| formula | case | theory | remark | result |
|---|---|---|---|---|
| surface reaction SiF$_{2}$N(CH$_{3}$)$_{2}$(a) → N(CH$_{3}$)$_{2}$(a) + SiF$_{2}$(a) on NiSi(010) terminated by both Ni and Si atoms (cell with b < a < c) | - | harmonic transition-state theory on optB88-vdW//rev-vdW-DF2 | the same calculation in rev-vdW-DF2 missed its lab check on barriers | log10 of the rate constant of the forward reaction in s⁻¹ at 200 °C 6.2; log10 of the rate constant of the forward reaction in s⁻¹ at 300 °C 7.4; log10 of the rate constant of the forward reaction in s⁻¹ at 400 °C 8.2; log10 of the reverse reaction rate per site in s⁻¹ at unit coverages and 300 °C 7.7 |
| O-transfer step from adsorbed CCCHCO to the Ir(100) surface, CCCHCO* → CCHCC* + O* | - | harmonic transition-state theory on RPBE//rev-vdW-DF2 | - | log10 of the rate constant of the forward reaction in s⁻¹ at 200 °C -3.1; log10 of the rate constant of the forward reaction in s⁻¹ at 300 °C -0.5; log10 of the rate constant of the forward reaction in s⁻¹ at 400 °C 1.4; log10 of the reverse reaction rate per site in s⁻¹ at unit coverages and 300 °C 4.2 |
| SiH$_{4}$* → SiH$_{3}$* + H* on Ru(10$\bar{1}$5) precovered with 8.9 O/nm² | 1.35 nm² surface supercell | harmonic transition-state theory on rev-vdW-DF2 | this method missed its lab check on clean surfaces' barriers; the layer rearranges into a higher form than its reference, and a lower one may exist; it may split as it lands; the search may have missed a lower arrangement of the layer; the saddle is mainly another motion than the bond's breaking | log10 of the rate constant of the forward reaction in s⁻¹ at 200 °C 9.6; log10 of the rate constant of the forward reaction in s⁻¹ at 300 °C 10.1; log10 of the rate constant of the forward reaction in s⁻¹ at 400 °C 10.4 |
| (CH$_{3}$)$_{3}$CNH$_{2}$* decomposition to (CH$_{3}$)$_{3}$CNH* and H* on the (110) face of molybdenum carrying 2.3 acetylacetonate groups per square nanometer | 1.75 nm² cell, acac: acetylacetonate | harmonic transition-state theory on rev-vdW-DF2 | this method missed its lab check on clean surfaces' barriers; the layer has a lower arrangement that the search missed; the barrier may be too high, as the path starts above the reactants' lowest state; may be too fast, as any rise to the separated fragments isn't counted | log10 of the rate constant of the forward reaction in s⁻¹ at 200 °C 3.4; log10 of the rate constant of the forward reaction in s⁻¹ at 300 °C 5.1; log10 of the rate constant of the forward reaction in s⁻¹ at 400 °C 6.3 |
| MoSi$_{2}$(110) surface step MoOBr(a) → MoBr(a) + O(a) (tetragonal phase, Mo/Si-terminated) | - | harmonic transition-state theory on RPBE//rev-vdW-DF2 | the saddle has no imaginary mode on a rigid slab | log10 of the rate constant of the forward reaction in s⁻¹ at 200 °C -1.6; log10 of the rate constant of the forward reaction in s⁻¹ at 300 °C 0.9; log10 of the rate constant of the forward reaction in s⁻¹ at 400 °C 2.7; log10 of the reverse reaction rate per site in s⁻¹ at unit coverages and 300 °C 6.2 |
| reaction Al(C2H5)3* + RuCl4* → Al(C2H5)3Cl* + RuCl3* on the Al/Ru-terminated RuAl(110) surface | - | harmonic transition-state theory on optB88-vdW//rev-vdW-DF2 | the same calculation in rev-vdW-DF2 missed its lab check on barriers; close to its periodic image, so may depend on the cell's size; the path's real top is probably higher; only an estimate, as no saddle converged; further bonds break past the saddle | log10 of the forward rate constant in site⁻¹ s⁻¹ at 200 °C and unit coverages -6.9; log10 of the forward rate constant in site⁻¹ s⁻¹ at 300 °C and unit coverages -3.4; log10 of the forward rate constant in site⁻¹ s⁻¹ at 400 °C and unit coverages -1.0 |
| the reaction Rh(acac)(cod)* → Rh(cyclo[CCH2CH2CHCHCH2CH2CH])(acac)* + H* on Rh(211) precovered with 1.1 acac per nm² | 1.78 nm² cell, acac: acetylacetonate, cod: 1,5-cyclooctadiene | harmonic transition-state theory on optB88-vdW//rev-vdW-DF2 | the same calculation in rev-vdW-DF2 missed its lab check on clean surfaces' barriers; may be too fast, as any rise to the separated fragments isn't counted | log10 of the rate constant of the forward reaction in s⁻¹ at 200 °C 10.8; log10 of the rate constant of the forward reaction in s⁻¹ at 300 °C 11.3; log10 of the rate constant of the forward reaction in s⁻¹ at 400 °C 11.6; base-10 logarithm of the reaction probability per incident gas molecule at 300 °C, if not blocked by the layer 0.0 |
| elementary step AlH$_{2}$(CH$_{3}$)* + * → AlH$_{2}$* + CH$_{3}$* on Al-terminated Ni$_{2}$Al$_{3}$(10$\bar{1}$1) | - | harmonic transition-state theory on RPBE//rev-vdW-DF2 | - | log10 of the rate constant of the forward reaction in s⁻¹ at 200 °C 3.2; log10 of the rate constant of the forward reaction in s⁻¹ at 300 °C 4.8; log10 of the rate constant of the forward reaction in s⁻¹ at 400 °C 5.8; log10 of the reverse reaction rate per site in s⁻¹ at unit coverages and 300 °C 6.4; log10 of the reaction probability per gas-surface collision at 300 °C 0.0 |